MACE-MPA-0 (machine-learned potential) run on Co₂PtAl₄ (space group Imm2) finished: bulk modulus = 125 GPa
GGA-PBEsol run on KZnP (space group P-6m2), at the lattice parameters of RbZnP finished: bulk modulus = 32 GPa
GGA-PBEsol run on HfV₆P₄ (space group P-6m2), at the lattice parameters of HfCr₆P₄ finished: bulk modulus = 297 GPa
SevenNet-0 (machine-learned potential) run on La₄Ni₆Rh₂SiGe₇ (space group I-42m) finished: bulk modulus = 117 GPa
PET-MAD-S 1.6 (machine-learned potential) run on Ca2ScAgTe4 (space group P2/m) finished: bulk modulus = 48 GPa
rVV10 run on CAsF₅N₂OSe₂ (space group P2₁/c) finished: bulk modulus = 18 GPa
GGA-PBEsol run on Ag₃Zn₈ (space group C2/m) finished: bulk modulus = 104 GPa
r²SCAN run on BaMgAsH (space group P4/nmm) finished: bulk modulus = 40 GPa
HSE run on MgCo4Ga3 (space group P4/mmm) finished: bulk modulus = 178 GPa
PET-MAD-S 1.6 (machine-learned potential) run on Au4SrAs2 (space group R-3m) finished: bulk modulus = 71 GPa
HSE run on Zn₂SnTe₃ (space group P-3m1) finished: bulk modulus = 54 GPa
GGA-PBEsol run on Nb4W2RuCu (space group R-3m) finished: bulk modulus = 231 GPa
SevenNet-0+D3(BJ) (machine-learned potential) run on KTaO₃ (space group R-3) finished: bulk modulus = 75 GPa [lab value: KTaO3 (cubic perovskite, Pm-3m): bulk modulus 235 GPa (adiabatic)]
GGA-PBEsol run on MnRu₂Co (space group I4/mmm) (remark: not the ground state) finished: bulk modulus = 285 GPa
PET-OMAD-S (machine-learned potential) run on YPS (space group Pnma) finished: bulk modulus = 88 GPa
MACE-MPA-0 (machine-learned potential) run on LaCrSi (space group P4/nmm) finished: bulk modulus = 55 GPa